Simulation summary

Q: What does DD-PBE0 + transition-state theory with r2SCAN prefactors give for H at an interstitial site in amorphous In-Ti oxide (In:Ti = 5:1 at. ratio) (averaged over samples) (remark: a learned potential made the glass; the activation energy is too high, to judge by measurements on In-Ga-Zn oxides)?
A: The Ea from an Arrhenius fit of the defect diffusivity over 100–400 °C, charge state +1 is 1.29 eV.

Q: What does r2SCAN molecular dynamics give for the recoil ejection of SiF from the surface of initially bare β-Si3N4(10-10), then modified (added HF: 0.8 per nm²) (kick along the outward normal to the group SiF as a whole, which has 3 Si-N bonds to the surface and whose Si lies 1.58 Å below the highest atom, 1.32 nm² cell at 0 K, one trajectory after a recoil of 15.37 eV)?
A: The normal translational energy of SiF at t = 6.87 fs is 12.83 eV, the normal translational energy of SiF at t = 14.23 fs is 8.11 eV, the normal translational energy of SiF at t = 24.31 fs is 4.52 eV, the normal translational energy of SiF at t = 37.81 fs is 3.03 eV, the normal translational energy of SiF at t = 52.81 fs is 2.00 eV and the normal translational energy of SiF at t = 72.31 fs is 1.29 eV.

Q: What does HSE give for N(O)–N(O) in sinoite (disilicon dinitride oxide) (charge +1, spin 1/2, about Cs symmetry, nucleus: N with 1 N at 1.37 Å and 2 Si at 1.84 Å, part of the defect and with the most spin)?
A: The ¹⁴N A-tensor eigenvalue of smallest magnitude is -3.85 MHz, the principal component of A(¹⁴N) with the second-largest magnitude is -4.33 MHz, the ¹⁴N HFC tensor principal value of greatest magnitude is 76.3 MHz and the core-polarization correction to the ¹⁴N Fermi-contact hyperfine coupling is -26.6 MHz.

Task: estimate the GGA-PBEsol result for perovskite SrZrO3 with 1 Cd for Sr in 8 formula units (stress-free, space group Pm, pseudocubic axes a ≤ b ≤ c, single domain at 0 K and fixed strain) (remark: the same calculation in r2SCAN+rVV10 missed its lab check; the cell is polar, so this may be a frozen ferroelectric's response).
Answer: average static dielectric constant 38.0, static dielectric constant along a 39.3, b-axis static k value 36.3 and static dielectric constant along c 38.2

Q: What does transition-state theory on ωB97M-V//r2SCAN+rVV10 give for the reaction OH* + H2S → SH* + H2O (surface group's replacement) on hydroxylated β-Ga₂O₃ substrate, (010) face, OH site density 5.8 nm^-2 (terminal) and 5.8 nm^-2 (bridging) (A = 1.37 nm² per surface cell) (remark: not checked against measurements; the barrier may be largely the molecule's release from another site)?
A: The log10 of the surface reaction rate constant in s⁻¹, starting from the adsorbed state, at 300 °C is 9.0 and the log10 of the surface reaction rate constant in s⁻¹, starting from the adsorbed state, at 400 °C is 9.6.

Task: estimate the rev-vdW-DF2 result for 4L GaSe (AbbA/BccB/CbbC/BccB) (stacking sequence read from the bottom up, capital letters denote anions) (remark: not checked against measurements).
Answer: vacuum-aligned VBM (upper-side vacuum) -5.450 eV and conduction band minimum relative to the top vacuum level -4.408 eV

Task: estimate the rev-vdW-DF2 result for H2 adsorbed on Ir(211) precovered with 2.2 acac per nm² (1.82 nm² cell, acac: acetylacetonate) (remark: it may split as it lands).
Answer: adsorbate H–H bond length 0.75 Å

Task: estimate the HSE result for Ru(Ti) in rutile titanium(IV) oxide (charge +1, spin 3/2, about D2h symmetry, nucleus: O with 3 Ti at 1.95 to 1.97 Å, 3.55 Å from the atom with the most spin, mean of 4 alike).
Answer: smallest-magnitude principal value of the ¹⁷O hyperfine tensor 0.18 MHz, oxygen-17 hyperfine interaction tensor eigenvalue with the middle absolute value -0.31 MHz, ¹⁷O HFC principal value Aii (greatest in magnitude) -0.77 MHz and core-polarization contribution to the ¹⁷O isotropic hyperfine coupling constant 0.24 MHz

Q: What does ωB97M-V//ωB97X-D3(BJ) give for TaCl₂F₃ + HCl → TaCl₃F₂ + HF (gas-phase protonolysis) (remark: this method missed its lab check on activation energies; the saddle lies below the separated products)?
A: The H(TS) − H(separated reactants) at 298 K on the singlet (S = 0) surface is 20.0 kJ mol⁻¹.

Task: estimate the HSE06 ΔSCF on r2SCAN geometries result for Ta(Zr)–La(Zr) in monoclinic zirconium(IV) oxide [P2₁/c, no. 14] (charge 0, atom: O with 1 Ta at 1.94 Å, 1 Zr at 2.12 Å and 1 La at 2.45 Å, 1.9 Å from the defect) (remark: such values missed their lab check).
Answer: O 1s BE shift referenced to the same crystallographic site in the pristine host 0.09 eV and ΔEB(O 1s) relative to the perfect-crystal O site average -0.16 eV

Q: What does GGA-PBEsol give for an individual In atom on the (110) surface of Cu (remark: the same calculation in r2SCAN+rVV10 missed its lab check on metal adatoms)?
A: The adsorption energy referenced to the isolated gas-phase atom (negative if bound) is -3.356 eV.

Q: What does rev-vdW-DF2 + harmonic transition-state theory give for inward N diffusion at Mo(111) (N coverage 9.7 nm⁻² (5 per cell), least strongly bound atom, lowest-energy adsorption site → lowest-energy subsurface site (depth ≤ 2.15 Å), others stay on the surface) (remark: not checked against measurements; the layer reconstructs the surface, and other reconstructions may be lower; a whole plane shifted sideways, so it may depend on the slab's size; rough, as the saddle is mainly a motion of other atoms; the saddle leads to a state with another adatom moved)?
A: The log10 k (k in s⁻¹) at 200 °C is -8.7, the log10 k (k in s⁻¹) at 300 °C is -5.0 and the log10 k (k in s⁻¹) at 400 °C is -2.3.

Q: What does r²SCAN give for Ge(Nb) in trigonal Nb₂N (niobium subnitride) [P-31m, no. 162]?
A: The net Bader charge of germanium is -0.25 e, the local magnetic moment on Ge is 0 Bohr magnetons, the V_rel is 0.8 Å^3, the shortest Ge-N interatomic distance is 2.21 Å and the shortest Ge-Nb interatomic distance is 2.82 Å.

Task: estimate the HSE result for Arᵢ in orthorhombic molybdic anhydride (remark: a lower state may be missing; the carriers may be the host's own; a less sure level; the host's gap is unsure; this method missed its lab check).
Answer: (2+/0) CTL above the VBM 1.70 eV and (2+/0) CTL below the CBM 1.82 eV

Q: What does r2SCAN+rVV10 give for a single Co adatom on fcc Co(111) (remark: this method missed its lab check on metal adatoms)?
A: The adsorption energy referenced to the isolated gas-phase atom (negative if bound) is -4.119 eV.

Q: What does r2SCAN + transition-state theory give for an O vacancy in amorphous In-Ga-Zn oxide (In:Ga:Zn = 10:1:1) (mean over samples) (remark: a learned potential made the glass; not checked against measurements)?
A: The log10 of the defect diffusivity in cm²/s, charge +2, 100 °C is -18.9, the log10 of the defect diffusivity in cm²/s, charge +2, 200 °C is -15.3 and the log10 of the defect diffusivity in cm²/s, charge +2, 300 °C is -13.0.